crystal, symmetry, case, functional, ¹³C Fermi contact term a [MHz], "dipolar part of the ¹³C hyperfine interaction, (A∥ − A_iso)/2 [MHz]", N↑ − N↓ in the atom's Voronoi cell [electrons]
4H-SiC, "P6_3mc, hexagonal", "complex of a Si-site vacancy and N at the C position (VSi–NC), 4H polytype, charge -2, spin 1/2, on the hexagonal site of C and the quasi-cubic site of Si, about C1 symmetry, nucleus: C with 3 Si at 1.78 Å, 3.38 Å from the atom with the most spin", DD-PBE0 on HSE06 geometries, 17.1, 7.14, 0.076